Simulation summary

Th<sub>2</sub>SiGeO<sub>8</sub> (I-4m2); LDA; hole mass (harmonic mean over directions): 1.321 m_e